Simulation summary

compound & space group & method & V$_{zz}$(La) [×10²¹ V/m²] & (V$_{xx}$ − V$_{yy}$)/V$_{zz}$ at the La site & La quadrupolar coupling constant C$_Q$ (absolute value) [MHz] & highest pure quadrupole resonance frequency of lanthanum [MHz] & V$_{zz}$(Co) [×10²¹ V/m²] & (V$_{xx}$ − V$_{yy}$)/V$_{zz}$ at the Co site \\
\hline
La$_2$Co$_3$Ni & R$\bar{3}$m & r²SCAN & -5.63 & 0.00 & 28.0 & 6.01 & -1.95 & 0.82 \\